Calculated properties

Task: estimate the DFT (r2SCAN) result for Hg6TiV2S6 in R-3.
Answer: volumetric mass density 7.71 g/cm3, ΔE vs. competing phases 49 meV atom⁻¹, E_coh per atom 3.01 eV atom⁻¹ and density of states at the Fermi level 0.41 per eV per atom